Simulation summary

Task: estimate the DFT (r2SCAN) result for the recoil ejection of SiF(OH) from the surface of reconstructed OH-terminated amorphous SiO2 surface with 0.7 HF/nm² added (center-of-mass impulse on SiF(OH) along the outward normal, with its Si atom 2.58 Å below the highest atom and 2 Si-O bonds to the substrate, cell area 1.45 nm², T = 0 K) (remark: a learned potential made the glass).
Answer: mean partial charge from Bader analysis on the oxygen attached to it before momentum transfer -1.62 e